Task: estimate the SevenNet-l3i5 (machine-learned potential) result for monoclinic ordered Sn<sub>0.5</sub>GeSi<sub>1.5</sub>N<sub>4</sub> (space group C2, No. 5) ((001) in-plane biaxial strain of -1%).
Answer: E<sub>strain</sub> 2.866 meV per atom and mean in-plane stress σ<sub>∥</sub> (positive = tensile) -4.089 GPa

Q: What does PBE give for ferric orthophosphate-II (remark: not the ground state)?
A: The formation energy per atom is -1.77 eV per atom.
As measured, FePO4 (phase not stated) has a formation enthalpy of -299.6 kcal/mol (298 K).

Task: estimate the PBEsol result for monoclinic HfPbSi<sub>4</sub>N<sub>8</sub> (space group Pm, No. 6) (remark: doubtful).
Answer: directionally averaged hole effective mass (harmonic mean) 1.444 m0

Q: What does r2SCAN+rVV10 give for cubic LiCu<sub>3</sub>O<sub>2</sub> (space group Pn-3m, No. 224)?
A: The DOS within ~0.4 eV of E<sub>F</sub> is 0.732 states/eV per atom.